Computed values

compound & space group & system & theory & remark & substitution energy E$_{sub}$ [eV] \\
\hline
monoclinic NaCuHf$_2$Se$_5$ & P2$_1$/m & point defect Zn$_\text{Cu}$, 1/4 substitution & PET-OMat-S (machine-learned potential) & - & 0.01 \\
triclinic In$_2$Al$_2$PSb$_3$ & P1 & point defect Bi$_\text{Sb}$ (site 2 of 3), 1/12 substitution & hybrid DFT (HSE06) & doubtful: it includes the strain energy of another functional's geometry & 0.52 \\
cubic UNi$_4$Zn & F-43m & point defect In$_\text{Zn}$, 1/4 substitution & DFT (PBEsol) & - & 0.28 \\
InTe-I & - & point defect Zn$_\text{In}$ (4-fold site), 1/16 substitution & DFT (LDA) & doubtful: it includes the strain energy of another functional's geometry & -0.01 \\
orthorhombic Y$_5$Ge$_3$ & Fmmm & point defect As$_\text{Ge}$ (9-fold site), 1/12 substitution & hybrid DFT (HSE06) & - & -0.89 \\
orthorhombic YPt$_5$Pd$_2$ & Pbam & point defect Li$_\text{Pd}$, 1/8 substitution & MACE-MPA-0 (machine-learned potential) & - & -0.80 \\
Ba2CuO3 & Immm & Be substituting for Cu, 1 in 5 & r2SCAN-L & doubtful: it includes the strain energy of another functional's geometry & -2.58 \\
orthorhombic In$_4$Al$_2$P$_5$As & Pmm2 & point defect Ti$_\text{Al}$ (site 1 of 2), 1/4 substitution & PET-OMat-S (machine-learned potential) & - & 0.58 \\
tetragonal NiRh$_2$O$_4$ & I4$_1$/amd & point defect S$_\text{O}$, 1/16 substitution & DFT (r2SCAN) & doubtful: the reference from which the result counts may be unsound & 0.01 \\
tetragonal Sc$_3$Cu$_2$Zn & P4/mmm & point defect Al$_\text{Zn}$, 1/4 substitution & DFT (r2SCAN) & - & -0.13 \\
C11b Cr$_2$Al & I4/mmm & point defect Cd$_\text{Al}$, 1/9 substitution & rev-vdW-DF2 & doubtful: it includes the strain energy of another functional's geometry & 1.96 \\
tetragonal CoAl$_2$ & P4/mmm & point defect Cd$_\text{Al}$, 1/16 substitution & SevenNet-0 (machine-learned potential) & - & 1.23 \\